{"compound": "Y3Au2CuAl3", "space_group": "P-62m", "method": "MACE-MPA-0 (machine-learned potential)", "formation energy [eV atom⁻¹]": -0.71}
{"compound": "LaMo2Ga2C", "space_group": "P4/mmm", "method": "r²SCAN+SOC", "formation energy [eV atom⁻¹]": -0.43}
{"compound": "Al1 Ca1 Cl6 In1", "space_group": "P312, no. 149", "method": "DFT (LDA)", "formation energy [eV atom⁻¹]": -1.86}
{"compound": "Pt3 S2 Se4", "space_group": "Cm, no. 8", "method": "DFT (r2SCAN)", "remark": "doubtful: it includes the strain energy of another functional's geometry", "formation energy [eV atom⁻¹]": -0.45}
{"compound": "Hg1 Mg1 Pb1 Sn1 Te4", "space_group": "P2/m, no. 10", "method": "vdW-DF3-opt1", "formation energy [eV atom⁻¹]": -0.36}
{"compound": "Ga5P3Sb2", "space_group": "R3m", "method": "mBEEF", "formation energy [eV atom⁻¹]": -0.27}
{"compound": "Ca1 I1 O6 Tl1", "space_group": "P312, no. 149", "method": "GAM", "formation energy [eV atom⁻¹]": -0.92}
{"compound": "Li3Au3H4F2", "space_group": "Cm", "method": "DFT (r2SCAN)", "formation energy [eV atom⁻¹]": -0.91}
{"compound": "Sn5Si7", "space_group": "Cm", "method": "PET-OMAD-S (machine-learned potential)", "formation energy [eV atom⁻¹]": 0.21}
{"compound": "Cd1 Se2 Sn2 Te1", "space_group": "P3m1, no. 156", "method": "PET-OMAD-S (machine-learned potential)", "formation energy [eV atom⁻¹]": -0.39}
{"compound": "La2YCd", "space_group": "P4/mmm", "method": "hybrid DFT (HSE06)", "formation energy [eV atom⁻¹]": -0.12}
{"compound": "chalcopyrite copper aluminium diselenide", "method": "PET-OMat-S+D3(BJ) (machine-learned potential)", "formation energy [eV atom⁻¹]": -0.57}
{"compound": "fergusonite lutetium orthoniobate", "space_group": "C2/c, no. 15", "method": "optB86b-vdW", "remark": "doubtful: it includes the strain energy of another functional's geometry", "formation energy [eV atom⁻¹]": -3.39}
{"compound": "carbon disulphide (CS₂)", "space_group": "Pa3̄, no. 205", "method": "MACE-MPA-0+D3(BJ) (machine-learned potential)", "formation energy [eV atom⁻¹]": 0.21}
{"compound": "PInO3", "space_group": "Cmc21", "method": "DFT (r2SCAN)", "formation energy [eV atom⁻¹]": -1.94}
{"compound": "aluminium monoxycarbide (Al₂CO)", "space_group": "I4̄2d, no. 122", "method": "DFT (PBEsol)", "formation energy [eV atom⁻¹]": -1.25}
{"compound": "Pt1 Se8 Sn1 Zr2", "space_group": "P3m1, no. 156", "method": "rVV10", "formation energy [eV atom⁻¹]": -0.82}
{"compound": "Pt2 Ta5", "space_group": "I4/mmm, no. 139", "method": "DFT (r2SCAN)", "formation energy [eV atom⁻¹]": -0.39}
{"compound": "SrAu2Sn2", "space_group": "P21/m", "method": "DFT (r2SCAN)", "formation energy [eV atom⁻¹]": -0.59}
{"compound": "CrAu4", "space_group": "I4/m", "method": "DFT (r2SCAN)", "remark": "not the ground state", "formation energy [eV atom⁻¹]": -0.06}
{"compound": "chalcopyrite CuBS₂", "method": "DFT (PBEsol)", "formation energy [eV atom⁻¹]": -0.43}
{"compound": "Au1 In1 Ni2", "space_group": "P4/mmm, no. 123", "method": "RPA@r²SCAN", "formation energy [eV atom⁻¹]": -0.13}
{"compound": "TaZr3", "space_group": "Pmm2", "method": "PET-OMAD-S (machine-learned potential)", "formation energy [eV atom⁻¹]": 0.12}
{"compound": "La2Ni2GeSi", "space_group": "P-6m2", "method": "DFT (PBEsol)", "formation energy [eV atom⁻¹]": -0.72}